formula & space group & functional & result & experiment \\
\hline
defect chalcopyrite HgGa$_{2}$S$_{4}$ & I$\bar{4}$ & DFT (r2SCAN) & density 4.85 g/cm³; energy above competing phases -28 meV/atom; cohesive energy 3.24 eV/atom & density 5 g/cm³ (defect chalcopyrite) \\
Al1 Fe3 Mn4 & C2/m & DFT (r2SCAN) & density 6.58 g/cm³; energy above competing phases 87 meV/atom; cohesive energy 3.82 eV/atom; states at Fermi level 0.48 per eV per atom & - \\
Gd1 O8 Rb1 W2 & C2/c & r2SCAN+U & density 7.51 g/cm³; energy above competing phases -42 meV/atom & - \\
F2 O1 Sr2 & P4$_{2}$/mcm & r2SCAN+rVV10 & density 3.67 g/cm³; energy above competing phases 260 meV/atom; cohesive energy 5.23 eV/atom & - \\